DFT results

| Formula | Case | Functional | Margin of the class by G0W0 [eV] | Inversion energy by G0W0 (negative if inverted) [eV] |
|---|---|---|---|---|
| trigonal GeSb4Te7 | start: HSE06 | G0W0@HSE06 with spin-orbit coupling | 0.20 | 0.20 |